First-principles data

Formula & System & Functional & Remark & Zn 2p3/2 relative binding energy (substrate line set to zero) [eV] & Zn 2p3/2 BE shift from the substrate line (initial-state part only) [eV] & Core-hole screening contribution to the Zn 2p3/2 BE shift relative to the substrate signal [eV] \\
\hline
unfunctionalized (10-10) face of ZnO in the wurtzite structure & surface Zn atom (bonded to 3 O, and to Cl of the adsorbate; level with the adsorbate-free surface's top heavy atom; Zn-O 1.94 to 2.08 Å, Zn-adsorbate Cl 2.29 Å) beside reacted HCl (split into Cl (on Zn) and H (on O)), adsorbed at an areal density of 0.75/nm² & r2SCAN ΔSCF on r2SCAN+rVV10 geometries & its lab check passed, but had no case like this; other products may be lower & 0.89 & 0.71 & 0.18 \\